Simulation summary

According to r²SCAN, an O vacancy with added F near the interface of amorphous HfO2 on amorphous In2O3 (0.0 Å into the amorphous HfO2 from interface 1) (remark: one site in one model; shallow levels aren't counted) has an equilibrium charge state over the entire bandgap of amorphous In2O3 of 1 e.